Calculated properties

* orthorhombic Pd$_{2}$In [Pnma, no. 62]: RPBE (remark: not checked against measurements) specific Sharvin conductance, (111) plane 0.559 ×10¹⁵ S/m², average Sharvin conductance per unit area over all plane orientations 0.549 ×10¹⁵ S/m²
* orthorhombic Sc$_{3}$OsC$_{4}$ [Immm, no. 71]: LAK (remark: not checked against measurements; the lattice has imaginary phonons at 295 K in one or more functionals) specific Sharvin conductance, (111) plane 0.446 ×10¹⁵ S/m², average Sharvin conductance per unit area over all plane orientations 0.407 ×10¹⁵ S/m²